DFT results

DFT (r2SCAN) predicts that the interchange of one Mn atom and one Nb atom in Nb8Mn [No. 139] (charge: 0) has an energy to exchange two nearby atoms of 0.00 eV.

r2SCAN with HSE06 band edges gives H_i in Ag6SiO4(SeO4) [No. 141] (at the chemical potentials of the host's decomposition phases) (remark: further charges may be stable) a formation energy with Fermi level at valence band top (charge +1) of 0.46 eV.

DFT (r2SCAN) gives the (110) surface plane of Ti2C [No. 227] (terminated by half a plane of Ti2C, with Ti2C and Ti2C beneath) a surface energy of 3.03 J/m².

DFT (r2SCAN) predicts that the (111) surface plane of Ba2CePtO6 [No. 225] (terminated by half a plane of Pt, with BaO3 beneath, from the bulk band edges) has an ionization potential of 4.57 eV.

hybrid DFT (HSE06) gives the (100) surface plane of krauskopfite (BaSi2O4(OH)2·2H2O) (H-terminated, with half a plane of O2H2 and OH beneath, from the bulk band edges) an ionization potential of 7.72 eV.

hybrid DFT (HSE06) predicts that the random-alloy phase of ZnSnSb1.792As0.208 [No. 122] has a computed band gap with spin-orbit coupling of 0.31 eV and a computed gap bowing of 0.87 eV.

DFT (r2SCAN) gives the (100) surface plane of Nb2NiP [No. 11] (NiP-terminated, with 2 Nb beneath) a work function of 4.43 eV.

r2SCAN+U+rVV10 predicts that the (310) surface of CrF4 [C2/c] (ending in F over half a plane of F, F, half a plane of F, F, F, Cr2F, 2 F, half a plane of F, F, 2 Cr, 3 F, half a plane of F and F) has an outer atoms move out from slab middle (F) of 0.02 Å.